Task: estimate the GGA-PBEsol result for intermetallic CaZn$_2$Ga$_2$ (P4/nmm) (on the lattice of BaZn2Ga2).
Answer: DOS within ~0.2 eV of E$_F$ 0.391 states/eV per atom